Computed values

According to r²SCAN+rVV10, the reaction Cl* + H* → HCl(g) (recombinative desorption) at neighbouring atoms of two dimers in one row (Si-Cl and Si-H) on H-passivated Si₀.₅Ge₀.₅(001)-2×1, except at the reaction site (lateral cell area of 2.46 nm²) (remark: this method missed its lab check on barriers; one random arrangement of the alloy) has an activation energy barrier (E_a) of 3.02 eV, a reverse barrier from the adsorbed products of 0.09 eV and an overall barrier height, largest energy difference between any state and a later, higher one, counting desorption of 3.19 eV. According to HSE06 on r²SCAN geometries, an O atom (bonded to 4 In and 1 Ga; to 3 In and 1 Ga without the defect; 3.44 Å from the defect) at interstitial H (charge +1; as a hydroxyl; nearest metals In at 2.5 Å, Zn at 2.6 Å, In at 2.8 Å, In at 2.8 Å and Zn at 2.8 Å) in amorphous In-Ga-Zn-O (In:Ga:Zn = 3:1:1) (remark: such values missed their lab check; a learned potential made the glass; includes a lasting rearrangement of the glass) has a C_Q (e²qQ/h) of ¹⁷O of -2.90 MHz. At the a collision-limit estimate on r²SCAN-D4//PBE0-D3(BJ) level, the gas-phase reaction CuCl(py) → CuCl + pyridine (py: pyridine) (remark: not checked against measurements) shows an upper bound on log10(k∞/s⁻¹) at 200 °C of -5.7, an upper bound on log10(k∞/s⁻¹) at 300 °C of -1.6 and an upper bound on log10(k∞/s⁻¹) at 400 °C of 1.3. At the ωB97M-V//ωB97X-D3(BJ) level, the gas-phase dissociative ionization e⁻ + In(acac) → In⁺ + acac + 2 e⁻ (acac: acetylacetonato) (remark: not checked against measurements) shows a thermochemical threshold at 0 K of 9.61 eV. At the r²SCAN+rVV10 level, an unsupported 8-cation-layer (011) slab cleaved from ferroelectric o-Hf₀.₅Zr₀.₅O₂ (Pca21) (polar axis [001], Hf planes alternating with Zr planes, O → 2 F substitution at a coverage of 3 per 37 Å² on each surface) (remark: not checked against measurements) shows a mean bond length of F bound to 3 cations (inside the film) of 2.25 Å and a mean Bader charge of F bound to 3 cations (inside the film) of -0.81 e. At the HSE06 on r²SCAN+rVV10 geometries level, P42/nmc-phase ZrO₂ whose cation sites are 9.38% Be and whose O sites are 4.69% vacant, the vacancies compensating the dopant (zero external stress, random alloy modelled by one Zr₂₉Be₃O₆₁ SQS) (remark: not checked against measurements; a more distorted form of the stress-free polar phase is lower; the tetragonal cell is distorted, and is tetragonal only on average) shows a ΔE_HOMO relative to the polar Pca2_1 phase, aligned at the anions of -0.10 eV and an E_CBM − E_CBM(polar Pca21 phase), aligned at the anions of 0.16 eV. At the r²SCAN+rVV10 with PBEsol's Born charges and ε∞ level, Hf-doped rutile TiO₂ (1 Hf replacing Ti in 8 formula units) (pseudomorphic (101) film on RuO₂, single-domain P1̄ phase, ideal rutile frame, at 0 K and constant strain) (remark: this method missed its lab check; a very soft mode makes the permittivity uncertain normal to the film; for one orientation of the dopants; undoped rutile TiO2 comes out much too soft) shows a static relative permittivity ε_r (lowest principal value) of 107, a middle eigenvalue of the static dielectric tensor of 147 and a maximum principal static relative permittivity of 450. At the harmonic transition-state theory on r²SCAN+rVV10//rev-vdW-DF2 level, the step Ni(CH₃N(CH₃)CH₂C(CH₃)O)* → Ni* + CH₃N(CH₃)CH₂C(CH₃)O* on the (111) face of NiSi, Ni/Si-terminated (remark: the same calculation in rev-vdW-DF2 missed its lab check on barriers; the barrier may be too low, as DFT didn't follow the whole path) shows a lg(k_fwd/s⁻¹) at 200 °C of 5.2, a lg(k_fwd/s⁻¹) at 300 °C of 6.6, a lg(k_fwd/s⁻¹) at 400 °C of 7.5 and a lg(k_rev/s⁻¹) at 300 °C, site-normalised, unit coverages of 3.1. At the DFT-r2SCAN level, an O atom (bonded to 1 In and 2 Ga; 1.89 Å from the defect) at interstitial H (charge +1; as a hydroxyl; nearest metals Ga at 2.4 Å, Zn at 2.6 Å, In at 2.6 Å, Ga at 3.1 Å and Ga at 3.5 Å) in amorphous In-Ga-Zn-O (In:Ga:Zn = 1:1:4) (remark: not checked against measurements; a learned potential made the glass; without the cell's charged background, about 0.2 eV higher per unit of positive charge; with the core hole its sign may differ) shows an initial-state oxygen 1s core-electron binding energy minus its mean value in the film without defects of 0.30 eV and a change in the atom's initial-state O 1s binding energy on introducing the defect of 0.41 eV. According to rev-vdW-DF2//r²SCAN+rVV10, the reaction O-H* + Mo(NtBu)2(NMe2)2 → O-Mo(NtBu)(NHtBu)(NMe2)2* (Mo(NtBu)2(NMe2)2 = bis(tert-butylimido)bis(dimethylamido)molybdenum) on OH-terminated amorphous Ta₂O₅ (4.7 OH nm⁻²) (slab cell with a surface area of 1.27 nm²) (remark: r2SCAN+rVV10 missed its lab check on barriers; a lower, reacted state exists; crowded by its periodic images; one patch of a glass that a learned potential made; the slab has a lower form) has a ΔE‡ (from the adsorbed state) of 0.54 eV. At the optB88-vdW//rev-vdW-DF2 level, the reaction cyclo[C(CH2CH3)(SiCl2)CHCHCHCH]* → cyclo[C(CH2CH3)(SiCl)CHCHCHCH]* + Cl* on Si-terminated IrSi(011) (axes b < a < c) (remark: not checked against measurements) shows a ΔE of reaction with adsorbates at infinite separation of -0.01 eV. At the r²SCAN+rVV10 level, the 12-formula-unit anatase TiO₂ cell containing 1 Mg_Ti and 1 oxygen vacancy (V_O) (lowest-energy configuration found, zero stress, space group P1, axes of the ideal anatase cell with a ≤ b) (remark: not checked against measurements; an anion lies between two sites, so this means little; includes local shifts around the defects) shows a mean Ti polar displacement along the a axis of 0.005 Å, an average polar shift of Ti in the b direction of 0.071 Å, a mean polar displacement Δ_Ti along c of 0.051 Å and a P_ionic from formal oxidation states of 13.9 μC/cm2.